{"compound": "cubic LaB₆(111) on TaN(11-20) [P-6m2]", "method": "r2SCAN+rVV10", "work of separation [J/m²]": 3.31, "shortest distance across [Å]": 2.24, "contact potential [eV]": -0.75}
{"compound": "Rh(001) on Na2O(111) (antifluorite structure)", "method": "r2SCAN+rVV10", "remark": "this method failed a lab check: a work of adhesion's change between two substrates", "work of separation [J/m²]": 0.73, "work of adhesion (at most twice the metal's surface energy) [J/m²]": 0.73, "contact angle [degrees]": 140}
{"compound": "tetragonal ZrH₂(101) on rhombohedral BaTiF₆(11-20)", "method": "r2SCAN+rVV10", "remark": "this method failed a lab check: work of separation", "work of separation [J/m²]": 0.82}
{"compound": "Cmcm MgTi2O5(001) on Ibam SiSe2(100)", "method": "r2SCAN+rVV10", "work of separation [J/m²]": 0.19, "shortest distance across [Å]": 2.87, "interface dipole [eV]": 0.07}